Calculated properties

[r²SCAN+rVV10] amorphous SiO2 with 4.1 F per nm², etch step (*O)3SiF + H2O(g) → (*O)2SiF(OH) + *OH (H2O breaking the Si-O back bond), at the Si that starts bonded to F at 1.56, O at 1.61, O at 1.62 and O at 1.64 Å, whose 1.62 Å bond breaks, 1.45 nm² cell (remark: not checked against measurements; one patch of a glass that a learned potential made; one site of one small amorphous model; the surface is metastable, as it has a lower form): adsorption energy of the pre-reaction complex (negative if exothermic) = -0.34 eV, E_rxn (product minus isolated reactants) = -1.02 eV